DFT results

LAK on r2SCAN geometries predicts that a Ga atom (neighbours O at 1.83, 1.86, 1.88 and 1.89 Å; nearest metal Ga at 3.10 Å; 2.83 Å from the defect) at interstitial H (charge 0; as H on metal; nearest metals Zn at 1.8 Å, Ga at 2.5 Å, Ga at 2.6 Å, Ga at 2.8 Å and Zn at 2.9 Å) in InGaZnO$_4$ (amorphous) (remark: a learned potential made the glass; the structure isn't a minimum in HSE06; this form is never the stable one in HSE06) has a spin-up minus spin-down s-electron count in the atomic PAW sphere of -0.001 electrons, a p-projected spin density integrated over the atomic PAW sphere of -0.002 electrons and a d component of the site-projected spin magnetisation (PAW sphere) of 0.000 electrons. DFT (PBEsol) gives Ir_3 cluster on the bare WC(0001) surface with W as the outermost layer (unreacted with the surface) (remark: the same calculation in r2SCAN+rVV10 missed its lab check) an energy of the heaped or upright form less the flat-lying form of 3.61 eV. optB88-vdW//r2SCAN+rVV10 gives H2 adsorbed on a-Al$_2$O$_3$ with chemisorbed Mo(NMe2)3 (OH: 7.2 nm⁻², bound through O, formed from Mo(NMe2)4 + O-H* with HNMe2 released) (1.11 nm² cell) (remark: not checked against measurements; a structure isn't fully relaxed; its electronic state is in doubt; one patch of a glass that a learned potential made; the precursor's own reaction is doubtful; the slab has a lower form) an adsorption energy for molecular (undissociated) adsorption, negative if favorable of 0.01 eV. r2SCAN with semicore states gives an O atom (bonded to 1 In and 2 Ga at 1.81 to 2.23 Å) in amorphous In-Ga-Zn-O (In:Ga:Zn = 2:2:1) (defect-free, quenched sample 8) (remark: such values missed their lab check; a learned potential made the glass) a ¹⁷O quadrupole coupling constant (C_Q) of -4.97 MHz.